{"compound": "Zn2C3", "space_group": "C2/m, no. 12", "method": "GGA-PBEsol", "ΔHf [eV per atom]": 0.65}
{"compound": "ZrPb3O8", "space_group": "C222, no. 21", "method": "AM05", "remark": "doubtful: it includes the strain energy of another functional's geometry", "ΔHf [eV per atom]": -1.41}
{"compound": "YNbO4 (yttrium niobate)", "space_group": "I4_1/amd, no. 141", "method": "WC", "remark": "doubtful: it includes the strain energy of another functional's geometry", "ΔHf [eV per atom]": -3.17}
{"compound": "Ti6InPb", "space_group": "Pm-3, no. 200", "method": "r2SCAN+rVV10", "ΔHf [eV per atom]": -0.15}
{"compound": "WNbCSn", "space_group": "P-3m1, no. 164", "method": "HSE", "remark": "doubtful: it includes the strain energy of another functional's geometry", "ΔHf [eV per atom]": -0.11}
{"compound": "ZrAuGa2", "space_group": "P4/mmm, no. 123", "method": "OFR2", "ΔHf [eV per atom]": -0.55}
{"compound": "W2Co", "space_group": "Cmmm, no. 65", "method": "vdW-DF-cx", "remark": "doubtful: it includes the strain energy of another functional's geometry", "ΔHf [eV per atom]": 0.17}
{"compound": "Sc3Bi2", "space_group": "R-3m, no. 166", "method": "HSE", "ΔHf [eV per atom]": -0.55}
{"compound": "Al2GeO", "space_group": "I-42d, no. 122", "method": "r2SCAN+rVV10", "ΔHf [eV per atom]": -1.03}
{"compound": "In3GaP2As2", "space_group": "Cm, no. 8", "method": "LDA", "remark": "doubtful: it includes the strain energy of another functional's geometry", "ΔHf [eV per atom]": -0.22}
{"compound": "PbSi2Ge3", "space_group": "P3m1", "method": "LDA", "ΔHf [eV per atom]": 0.17}
{"compound": "NbCu4", "space_group": "I4/m", "method": "GGA-PBEsol", "ΔHf [eV per atom]": 0.11}
{"compound": "KAgSe", "space_group": "P63/mmc", "method": "PET-MAD-S 1.6 (machine-learned potential)", "ΔHf [eV per atom]": -0.84}
{"compound": "Ca3AlGa2Si2TaO14", "space_group": "C2, no. 5", "method": "SevenNet-0 (machine-learned potential)", "ΔHf [eV per atom]": -2.82}
{"compound": "CdHg2MgS4", "space_group": "Cm, no. 8", "method": "MACE-MPA-0 (machine-learned potential)", "ΔHf [eV per atom]": -0.58}
{"compound": "In4AlP5", "space_group": "R3m, no. 160", "method": "optB88-vdW", "remark": "doubtful: it includes the strain energy of another functional's geometry", "ΔHf [eV per atom]": -0.31}
{"compound": "SrSiNb2O8", "space_group": "C2/m, no. 12", "method": "GGA-PBEsol", "ΔHf [eV per atom]": -2.75}
{"compound": "Ca2Pd2Sn", "space_group": "Immm", "method": "r²SCAN", "ΔHf [eV per atom]": -0.82}
{"compound": "GaGe2Sb", "space_group": "I-42d", "method": "SevenNet-l3i5 (machine-learned potential)", "ΔHf [eV per atom]": 0.05}
{"compound": "HfIr2Ga", "space_group": "I4/mmm, no. 139", "method": "PET-OMat-S (machine-learned potential)", "ΔHf [eV per atom]": -0.81}
{"compound": "BaCaMo2O8", "space_group": "I-4, no. 82", "method": "GGA-PBEsol", "ΔHf [eV per atom]": -2.60}
{"compound": "ScAgIn2", "space_group": "Fm-3m, no. 225", "method": "GGA-PBEsol", "ΔHf [eV per atom]": -0.25}
{"compound": "Nb2PtS4Se2", "space_group": "P3m1, no. 156", "method": "rVV10", "ΔHf [eV per atom]": -0.81}
{"compound": "TiSn2Te6", "space_group": "P-31m, no. 162", "method": "LDA", "remark": "doubtful: it includes the strain energy of another functional's geometry", "ΔHf [eV per atom]": -0.24}
{"compound": "Y4Co4Si3Ge", "space_group": "I4mm, no. 107", "method": "PET-OMat-S (machine-learned potential)", "ΔHf [eV per atom]": -0.73}
{"compound": "ZrGeS3Te", "space_group": "P3m1, no. 156", "method": "rVV10", "ΔHf [eV per atom]": -0.74}
{"compound": "Hg2Be3S3Te2", "space_group": "R3m, no. 160", "method": "r²SCAN", "ΔHf [eV per atom]": -0.45}
{"compound": "MgCd4O5", "space_group": "I-4, no. 82", "method": "r²SCAN", "ΔHf [eV per atom]": -1.50}
{"compound": "BeZnTeS", "space_group": "Cm, no. 8", "method": "r²SCAN", "ΔHf [eV per atom]": -0.73}
{"compound": "LuTaC2", "space_group": "R-3m, no. 166", "method": "r²SCAN", "ΔHf [eV per atom]": -0.81}
{"compound": "beta-silicon carbide", "method": "RPA@r2SCAN", "ΔHf [eV per atom]": -0.35, "expt.": "formation enthalpy -62.7 kJ/mol (3C, 298 K)"}
{"compound": "LaYIr4", "space_group": "F-43m, no. 216", "method": "GGA-PBEsol", "ΔHf [eV per atom]": -0.71}